Computed values

1. Sb2S3, tin incorporated on the antimony sublattice (Sn_Sb) (3-fold site) in a sheet, 1-in-12 replacement: AM05 (remark: doubtful: it includes the strain energy of another functional's geometry) ΔE_sub 0.11 eV
2. hexagonal Y4As2S3 (space group P-6m2, #187), hafnium incorporated on the yttrium sublattice (Hf_Y) (10-fold site), 1-in-12 replacement: GGA-PBEsol ΔE_sub 1.40 eV
3. trigonal SnPtSe4 (space group P-3m1, #164), phosphorus incorporated on the selenium sublattice (P_Se) (next to 3 Pt), 1-in-16 replacement: PBE+D3(BJ) ΔE_sub 0.50 eV
4. Ge-IV, substitutional gallium dopant (Ga_Ge), 1-in-32 replacement: PET-OMat-S (machine-learned potential) ΔE_sub 0.09 eV